Calculations on the gas-phase dissociative ionization e⁻ + pyrrolidine → NC4H8⁺ (rearranged) + H + 2 e⁻ with r2SCAN-D4//ωB97X-D3(BJ) yield a thermochemical threshold at 0 K of 8.97 eV.

With PBE0-D3(BJ)//ωB97X-D3(BJ), we obtain for the gas-phase reaction e + ZrF2Cl2 → ZrFCl2 + F⁺ + 2e (remark: not checked against measurements) a thermochemical threshold at 0 K of 23.86 eV.

With CCSD(T)//ωB97X-D3(BJ), we obtain for dissociative electron attachment to gas-phase SiHF2I yielding I⁻ and SiHF2 (remark: not checked against measurements) a thermochemical threshold at 0 K of 0.38 eV.

Calculations on the gas-phase dissociative electron attachment e⁻ + SiMe2(NHtBu) → SiMe(NHtBu) + CH3⁻ with r2SCAN-D4//ωB97X-D3(BJ) (remark: not checked against measurements) yield a thermochemical threshold at 0 K of 2.22 eV.